Computed values

1. partially Cl-exchanged GaN(10-10) (2.0 OH per nm² replaced by Cl), originally with one OH on each top Ga and one H on each top N, 0.99 nm² supercell: RPBE//r2SCAN+rVV10 change in vacuum level on surface modification, aligned to the potential in the slab interior 0.51 eV
2. ZrC (Fm-3m), Si on C's site: r2SCAN partial charge on silicon from Bader analysis -1.32 e, μ(Si) 0 μ_B, relaxation volume ΔV<sub>rel</sub> 11.8 Å3, shortest Si-Zr interatomic distance 2.50 angstrom
3. monoclinic HfO<sub>2</sub> (P2<sub>1</sub>/c), v<sub>O</sub>–H<sub>i</sub> complex, on O bonded to 3 Hf at 2.08 Å on average, magnetization 1 μB per cell at charge 0 and 0 μB per cell at charge -1, not the lowest-energy form at charge -1: DD-r2SCAN (remark: one charge is never the lowest (negative U)) acceptor level (-/0) above E<sub>v</sub> 5.73 eV, acceptor level (-/0) below E<sub>c</sub> 0.85 eV
4. SiH<sub>3</sub>SiH<sub>2</sub>SiH<sub>2</sub> on Si-terminated tetragonal WSi<sub>2</sub>(112) in the presence of preadsorbed oxygen (12.9 × 10¹⁴ atoms/cm²), supercell area of 1.24 nm²: optB88-vdW//rev-vdW-DF2 (remark: the same calculation in rev-vdW-DF2 missed its lab check on clean surfaces; the surface itself rearranges; may include a further rebuilding of the surface) formation energy w.r.t. SiH<sub>4</sub>(g) + H<sub>2</sub>(g) -0.68 eV, change in adsorption energy relative to the clean surface (positive = weaker binding) 0.41 eV
5. BN (F-43m), O<sub>N</sub>–S<sub>N</sub> complex, charge +1, spin 1/2, about Cs symmetry, nucleus: S with 4 B at 1.70 to 1.79 Å, part of the defect, 1.7 Å from the atom with the most spin: r2SCAN on HSE06 geometries (remark: this charge is never the stable one) C<sub>Q</sub>(³³S) -1.58 MHz, N↑ − N↓ in the atom's Voronoi cell 0.053 electrons
6. reaction Ta((CH3)3CN)(N(CH3)2)* → Ta(N(CH3)2)* + (CH3)3CN* on Al-terminated Al3Ta(110) precovered with 17.2 Al per nm², supercell area of 1.4 nm²: optB88-vdW//rev-vdW-DF2 (remark: the same calculation in rev-vdW-DF2 missed its lab check on clean surfaces' barriers; the surface itself rearranges; the barrier may be too high, as the path starts above the reactants' lowest state; the saddle has no imaginary mode on a rigid slab; a lower path, on which other bonds change too, may exist) energy barrier for the surface reaction from the adsorbed initial state 0.75 eV
7. gas-phase dissociation TiCl4(py)⁺ → TiCl4⁺ + pyridine, py: pyridine: ωB97M-V//ωB97X-D3(BJ) (remark: not checked against measurements) dissociation energy (T = 0 K) 2.59 eV
8. non-crystalline SiO<sub>2</sub> of normal mass density from a bond-switching simulation, reaction Si-O + HBr → Si-Br + H-O of one molecule with one Si-O bond, mean of representative bonds, n = 3: r2SCAN+rVV10 (remark: barely checked against measurements; the glass is a bond-switching model; probably about 0.2 eV too low, to judge by coupled cluster on molecules; at some sites the attacked bond doesn't fully break; at some sites a higher saddle may lie on the way) reaction barrier measured from the free molecule and the empty glass 1.97 eV, E<sub>a</sub> (from the molecule's lowest state next to the bond) 1.46 eV
9. monoclinic ZrO<sub>2</sub> (P2<sub>1</sub>/c), Ca<sub>Zr</sub>–v<sub>O</sub> complex, charge -1, spin 1/2, on the O site with 3 Zr at a mean 2.09 Å, about C1 symmetry, nucleus: Ca with 6 O at 2.19 to 2.36 Å, part of the defect, 4.06 Å from the atom with the most spin: HSE06 (remark: the isotropic part lacks core polarization) isotropic hyperfine coupling constant a<sub>iso</sub> of ⁴³Ca -15.7 MHz, anisotropic ⁴³Ca hyperfine constant b (A∥ = a + 2b) -1.84 MHz
10. a-In-Ga-O (cation ratio In:Ga = 1:2), O atom (of a hydroxyl; neighbours Ga at 1.96 Å (which has 5 O), In at 2.17 Å (6 O), In at 2.64 Å (7 O); H at 1.000 Å; 1.0 Å from the defect) at an O vacancy holding two H (charge +2; as one H on metal and a hydroxyl; the missing O was bonded to 1 In and 2 Ga; nearest metals Ga at 1.9 Å, In at 2.2 Å, Ga at 2.5 Å, Ga at 2.8 Å and Ga at 3.6 Å): HSE06 on r2SCAN geometries (remark: such values missed their lab check; a learned potential made the glass) ¹⁷O quadrupole coupling C_Q (eQV_zz/h) 4.87 MHz, EFG tensor asymmetry 0.64
11. bare Ir(111), C atom (in CO; bonded to O, and to Ir of the surface; one of 2 alike) of reacted dicobalt hexacarbonyl tert-butylacetylene (split into C10H9Co2O4 (on Ir), 2 × CO (on Ir) and H (on Ir)), coverage 0.63 per nm²: RPBE ΔSCF on r2SCAN+rVV10 geometries (remark: its lab check passed, but had no case like this; other products may be lower) E<sub>B</sub>(C 1s) (E<sub>F</sub> = 0, calibrated to one experimental line) 286.09 eV
12. Si(100) 2×1 with both atoms of every dimer bearing one H, after 5.1 HF per nm² have adsorbed, 1.18 nm² supercell: r2SCAN+rVV10 (remark: a rebuilt layer, which a real surface needn't reach; this method missed its lab check on level shifts) highest occupied energy level in the top half of the slab with respect to vacuum -6.01 eV, LUMO energy of the top half of the slab with respect to the vacuum level -4.34 eV
13. amorphous InGaZnO<sub>4</sub> surface with OH at an areal density of 6.9 nm⁻², N atom (in C4H13N2OTi; bonded to 2 C and Ti, and to Ga of the surface) of the adsorbed product of the step O-Ti(NMe2)3* + H2O → O-Ti(NMe2)2(OH)* + HNMe2 (earlier: Ti(NMe2)4 binds at O-H and loses NMe2 as HNMe2), at a coverage of 0.86/nm²: HSE06 ΔSCF on r2SCAN+rVV10 geometries (remark: its lab check passed, but had no case like this; one small patch, and a learned potential made the glass; the surface is metastable, as it has a lower form; the product may have lower forms) N 1s binding energy (referenced to the vacuum level of the adsorbate-free surface, calibrated to one measured line) 403.36 eV
14. reactant adduct in the vapor-phase protolysis step MoF<sub>5</sub> + H<sub>2</sub>O<sub>2</sub> → Mo(OOH)F<sub>4</sub> + HF, spin multiplicity 2: PW6B95-D3(BJ)//ωB97X-D3(BJ) (remark: not checked against measurements) enthalpy relative to the separated reactants at 298 K -75.0 kJ mol⁻¹
15. θ-Al<sub>2</sub>O<sub>3</sub> (C2/m), N<sub>O</sub>–N<sub>O</sub> complex, charge -1, spin 1/2, on the O site with 3 Al at a mean 1.79 Å and the O site with 3 Al at a mean 1.79 Å, about C2h symmetry, nucleus: Al with 1 N at 1.85 Å and 5 O at 1.90 to 2.05 Å, 1.85 Å from the atom with the most spin, mean of 2 alike: r2SCAN on HSE06 geometries (remark: this charge is never the stable one; the isotropic part lacks core polarization) a<sub>iso</sub>(²⁷Al) -20.7 MHz, ²⁷Al dipolar hyperfine coupling b (A<sub>∥</sub> = a<sub>iso</sub> + 2b) -0.64 MHz
16. Ti<sub>2</sub>AlC (P6<sub>3</sub>/mmc), MAX phase, (0001)[2-1-10] shear, other stresses relaxed: r2SCAN d(Ti–Al) of the most stretched bond at shear strain γ = 0% 2.885 angstrom, d(Ti–Al) of the most stretched bond at shear strain γ = 1.4% 2.908 angstrom, d(Ti–Al) of the most stretched bond at shear strain γ = 3.5% 2.948 angstrom, d(Ti–Al) of the most stretched bond at shear strain γ = 7% 3.025 angstrom, d(Ti–Al) of the most stretched bond at shear strain γ = 10.5% 3.117 angstrom, d(Ti–Al) of the most stretched bond at shear strain γ = 12.2% 3.169 angstrom
17. rock-salt MgO, Ga<sub>Mg</sub>–Li<sub>Mg</sub> complex, lowest-energy structure taken separately for each charge: DD-r2SCAN (remark: not checked against measurements) donor level (0/+) above E<sub>v</sub> 1.06 eV, pressure coefficient of the (+1/0) transition level relative to the valence band maximum -11 meV/GPa, pressure coefficient of the depth of the (+1/0) charge transition level below the conduction band edge 76 meV/GPa
18. reaction Al(N(CH<sub>3</sub>)<sub>2</sub>)3* → Al(N(CH<sub>3</sub>)<sub>2</sub>)2* + N(CH<sub>3</sub>)<sub>2</sub>* on Al-terminated RuAl(100) precovered with 16.1 O per nm², supercell area of 1.61 nm²: harmonic transition-state theory on RPBE//rev-vdW-DF2 (remark: the surface itself rearranges; the layer rearranges into a lower form than its reference; counts from the reactant's rearranged layer; the top may be too high, as its layer is in a higher form than the reactant's; may include a further rebuilding of the surface; only an estimate, as no saddle converged; may be too fast, as any rise to the separated fragments isn't counted) base-10 logarithm of the forward reaction rate constant in s⁻¹ at 200 °C 0.2, base-10 logarithm of the forward reaction rate constant in s⁻¹ at 300 °C 2.6, base-10 logarithm of the forward reaction rate constant in s⁻¹ at 400 °C 4.2
19. amorphous In-Ga-Zn-O (In:Ga:Zn = 1:4:1), Ga atom (bonded to 6 O; 3.30 Å from the defect) at interstitial H (charge -1; as H on metal; nearest metals Ga at 1.6 Å, Ga at 1.6 Å, Ga at 2.5 Å, Ga at 3.1 Å and Ga at 3.3 Å): HSE06 on r2SCAN geometries (remark: such values missed their lab check; a learned potential made the glass; usually not the lowest form at this charge; includes a lasting rearrangement of the glass) gallium-71 quadrupolar coupling C_Q -12.7 MHz
20. reaction NiCp(NO)* → Ni(NO)* + (Cp)* on Si-terminated NiSi2(111) precovered with 5.2 CH3 per nm², supercell area of 1.15 nm²: harmonic transition-state theory on r2SCAN+rVV10//rev-vdW-DF2 (remark: the same calculation in rev-vdW-DF2 missed its lab check on clean surfaces' barriers; may be too fast, as any rise to the separated fragments isn't counted) base-10 logarithm of the forward reaction rate constant in s⁻¹ at 200 °C -0.6, base-10 logarithm of the forward reaction rate constant in s⁻¹ at 300 °C 1.8, base-10 logarithm of the forward reaction rate constant in s⁻¹ at 400 °C 3.5, log10 of the reactive sticking probability at 300 °C, assuming no blocking by the layer -4.6
21. 2H-MoTe<sub>2</sub>, Na<sub>i</sub> center, chemical potentials referenced to the elemental phases: rev-vdW-DF2 with HSE06 band edges (remark: a lower state may be missing; not checked against measurements) formation energy with the Fermi level at midgap 0.13 eV, favored charge state for the Fermi level at the gap center 1 e
22. dissociative attachment of a free electron to GaCl<sub>2</sub>(NiPr<sub>2</sub>) (gas phase, products GaCl(NiPr<sub>2</sub>)⁻ and Cl): B2GP-PLYP-D3(BJ)//ωB97X-D3(BJ) (remark: not checked against measurements) thermodynamic threshold (T = 0 K) 2.13 eV
23. clean (11-20) surface of the 4H polytype of SiC, surface C atom (bonded to 3 Si, and to C of the adsorbate; level with the adsorbate-free surface's top heavy atom) beside intact adsorbed aniline, at a coverage of 0.93/nm²: HSE06 ΔSCF on r2SCAN+rVV10 geometries C 1s binding energy (referenced to the vacuum level of the adsorbate-free surface, calibrated to one measured line) 288.93 eV, XPS chemical shift of C 1s from the substrate component 1.03 eV
24. β-Ga<sub>2</sub>O<sub>3</sub> (C2/m), C<sub>O</sub> center, charge -1, spin 1/2, on the O site with 3 Ga at a mean 1.87 Å, about Cs symmetry, nucleus: O with 3 Ga at 1.84 to 1.95 Å, 2.77 Å from the atom with the most spin: r2SCAN on HSE06 geometries (remark: in a test radical the isotropic part was over 25% off the all-electron value) ¹⁷O isotropic hyperfine coupling constant -33.3 MHz, axial component of the ¹⁷O hyperfine tensor, (A∥ − A<sub>iso</sub>)/2 -7.39 MHz